Computed values

Q: What does TASK on r²SCAN+rVV10 geometries give for 2H-MoTe2 (P63/mmc) with P on 1.56% of the Te sites (4.1×10²⁰ cm⁻³) (bulk layered crystal, periodic array of neutral dopants, at the undoped r2SCAN+rVV10 lattice, no spin-orbit coupling) (remark: not checked against measurements; its carriers are neither clearly free nor bound; the valence band edge is ill-defined)?
A: The computed mean energy of the minority-spin impurity band in the gap (above the valence band edge) is 0.28 eV, the computed bottom of the minority-spin impurity band in the gap (above the valence band edge) is 0.26 eV, the computed top of the minority-spin impurity band in the gap (above the valence band edge) is 0.31 eV, the filling of the minority-spin impurity band in the gap is 1 %, the share on P of the minority-spin impurity band in the gap is 16 % and the share on P's neighbors of the minority-spin impurity band in the gap is 21 %.

Task: estimate the LAK on r²SCAN geometries result for InAlP<sub>2</sub> in space group P-4m2 doped to 3.4×10²⁰ cm⁻³ with O on the P sublattice (1.56% of sites) (ordered-alloy model without spin-orbit coupling, periodic arrangement of neutral dopant atoms, undoped bulk r2SCAN cell dimensions) (remark: not checked against measurements).
Answer: computed mean energy of the minority-spin impurity band in the gap (above the valence band edge) 1.37 eV, computed bottom of the minority-spin impurity band in the gap (above the valence band edge) 1.18 eV, computed top of the minority-spin impurity band in the gap (above the valence band edge) 1.44 eV, filling of the minority-spin impurity band in the gap 0.0 %, share on O of the minority-spin impurity band in the gap 11 % and share on O's neighbors of the minority-spin impurity band in the gap 45 %

Q: What does DFT-r2SCAN give for hexagonal SiC (4H, P6₃mc) with 1.3×10²¹ V atoms/cm³ occupying 2.78% of the Si positions (neutral dopants periodically arranged on quasi-cubic sites (4 C neighbors, C<sub>s</sub> symmetry), undoped lattice constants from r2SCAN, SOC omitted) (remark: not checked against measurements; another form is close in energy, and other methods may prefer it)?
A: The computed mean energy of the minority-spin impurity band in the gap (above the valence band edge) is 2.48 eV, the computed bottom of the minority-spin impurity band in the gap (above the valence band edge) is 2.36 eV, the computed top of the minority-spin impurity band in the gap (above the valence band edge) is 2.56 eV, the filling of the minority-spin impurity band in the gap is 0.0 %, the share on V of the minority-spin impurity band in the gap is 83 % and the share on V's neighbors of the minority-spin impurity band in the gap is 2 %.

Task: estimate the TASK on r²SCAN+rVV10 geometries result for nitrogen-doped γ-InSe, R3m, with N substituting for 6.25% of the Se atoms (1.1×10²¹ /cm³) (bulk layered crystal, neutral periodic doping, site neighboring 3 In on the upper (+z) half of its layer, lattice not relaxed after doping (undoped r2SCAN+rVV10), site symmetry 3m, without SOC) (remark: not checked against measurements; another form is close in energy, and other methods may prefer it; its carriers are neither clearly free nor bound; the valence band edge is ill-defined).
Answer: computed mean energy of the minority-spin impurity band in the gap (above the valence band edge) 0.24 eV, computed bottom of the minority-spin impurity band in the gap (above the valence band edge) 0.09 eV, computed top of the minority-spin impurity band in the gap (above the valence band edge) 0.37 eV, filling of the minority-spin impurity band in the gap 0.0 %, share on N of the minority-spin impurity band in the gap 42 % and share on N's neighbors of the minority-spin impurity band in the gap 10 %

Task: estimate the TASK on r²SCAN geometries result for ZnSe (F-43m) at 6.25% Cu occupancy of the Zn site (1.4×10²¹ Cu atoms per cm³) (periodic dopants in the neutral charge state, lattice vectors of the r2SCAN-relaxed undoped host, spin-orbit effects omitted) (remark: not checked against measurements; its carriers are neither clearly free nor bound; the valence band edge is ill-defined).
Answer: computed mean energy of the minority-spin impurity band in the gap (above the valence band edge) 0.17 eV, computed bottom of the minority-spin impurity band in the gap (above the valence band edge) -0.02 eV, computed top of the minority-spin impurity band in the gap (above the valence band edge) 0.40 eV, filling of the minority-spin impurity band in the gap 53 %, share on Cu of the minority-spin impurity band in the gap 48 % and share on Cu's neighbors of the minority-spin impurity band in the gap 27 %

Task: estimate the HSE06 on r²SCAN geometries result for Pmc21 MgZnO<sub>2</sub> doped with 2.6×10^21 cm^-3 Nb on Zn sites (12.5% substitution) (ordered alloy, periodic neutral dopants, undoped r2SCAN lattice, site symmetry m, no SOC) (remark: not checked against measurements; the host is distorted throughout the cell; another form is close in energy, and other methods may prefer it).
Answer: computed mean energy of the minority-spin impurity band in the gap (above the valence band edge) 3.33 eV, computed bottom of the minority-spin impurity band in the gap (above the valence band edge) 2.74 eV, computed top of the minority-spin impurity band in the gap (above the valence band edge) 3.48 eV, filling of the minority-spin impurity band in the gap 100 %, share on Nb of the minority-spin impurity band in the gap 3 % and share on Nb's neighbors of the minority-spin impurity band in the gap 2 %